Computed values

InGaZnO4 (amorphous), O atom (bonded to 1 In, 1 Ga and 2 Zn; 3.50 Å from the defect) at interstitial H (charge -1; as a hydroxyl; nearest metals Ga at 2.4 Å, Ga at 2.5 Å, Zn at 2.8 Å, Ga at 2.9 Å and Ga at 3.1 Å) | DFT-r2SCAN (remark: not checked against measurements; a learned potential made the glass; metals trap two of the electrons, and in HSE06 such forms are almost never as stable as charge +1; without the cell's charged background, about 0.2 eV higher per unit of positive charge; with the core hole its sign may differ) | initial-state ΔBE(O 1s) vs. the O mean in the defect-free film 0.05 eV | ΔEB(O 1s, initial state) with respect to the same site in the defect-free cell 0.02 eV